Calculations on a (100)-oriented surface of tetragonal Ca2BeN2 (space group I4/mmm) (7.0 Å thick film) with HSE yield a calculated band-gap energy of 0.00 eV.
Calculations on the Va_S× defect (site 1 of 2) in triclinic VS2N3Br2 (space group P-1) (vs. pure elements, 32 atoms/cell) with r2SCAN+D3(BJ) (remark: doubtful) yield a formation enthalpy of -0.30 eV.
Calculations on the Bi_Mn defect in orthorhombic MgMnHfSe4 (space group Imma) (1 in every 4 substituted) with B3PW91 (remark: doubtful: the moment doesn't fit the electron count, so bands are partly filled on this k-mesh) yield a calculated largest energy gap near the Fermi level of 1.032 eV, a calculated E_LUMO − E_HOMO of 0.000 eV, a net spin magnetisation per cell of 5 μ_B and a maximum atom-resolved spin moment of 4.467 μ_B.
Calculations on the Hg_Ga defect in hexagonal BaSr2Ga2Al3 (space group P6_3/mmc) (1 in every 8 substituted) with r²SCAN (remark: doubtful) yield a substitution energy of 0.09 eV.
With r²SCAN, we obtain for a (100)-oriented surface of tetragonal LaOsGe3 (space group I4mm) (4.4 Å thick film) a N(E) within ~0.2 eV of E_F of 0.498 states/eV per atom.
With HSEsol, we obtain for a (010)-oriented surface of orthorhombic ScIn2N3 (space group Immm) (9.3 Å thick film) a calculated band-gap energy of 1.58 eV.
Calculations on a (101)-oriented surface of tetragonal NaTlO2 (space group I4_1/amd) (4.3 Å thick film) with HSE yield a nearest-neighbor distance averaged over all atoms of 2.139 Å, a geometric slab thickness excluding atomic radii of 3.289 Å and a shortest interatomic distance of 2.064 Å.
With PBEsol+D3(BJ), we obtain for the Vac_Ga× defect (site 7 of 8) in a sheet of Ga4Te2SeS (vs. pure elements, 32 atoms/cell) (remark: doubtful: it includes the strain energy of another functional's geometry) a formation enthalpy of 2.79 eV.
Calculations on a (11-20)-oriented surface of rhombohedral barium hexafluoronickelate(IV) (space group R-3m) (11.0 Å thick film) with HSE yield a calculated band-gap energy of 3.87 eV.
With HSE, we obtain for the As_Se defect in monoclinic Pd2SeS3 (space group P2_1) (1 in every 4 substituted) a N(E) within ~0.4 eV of E_F of 0.124 states/eV per atom.
With GGA-PBEsol, we obtain for the O_i× defect in tetragonal BaRu2BP (space group I4mm) (calculated in a cell of 25 atoms) a N(E) within ~0.4 eV of E_F of 0.313 states/eV per atom.
Calculations on a (100)-oriented surface of tetragonal MnIr2Co (space group I-4m2) (7.3 Å thick film) with GGA-PBEsol (remark: doubtful) yield a surface energy γ of 3.14 J/m2.
With LDA, we obtain for rocksalt zirconium nitride a N(E) within ~0.4 eV of E_F of 0.322 states/eV per atom.
Calculations on the W_Pt× defect (site 2 of 5) in tetragonal WRhPt14 (space group P4/mmm) (vs. pure elements, 32 atoms/cell) with GGA-PBEsol yield a formation enthalpy of -0.24 eV.
With mBEEF, we obtain for Pb substituting for Ga (4-fold site) in BaGa4 (space group I4/mmm) (1 in 20) a N(E) within ~0.4 eV of E_F of 0.270 states/eV per atom.
With PET-OMat-S (machine-learned potential), we obtain for monoclinic ZrTiSiGe (space group Pm) a lowest zone-centre optic mode frequency (negative when imaginary) of 119.3 cm⁻¹.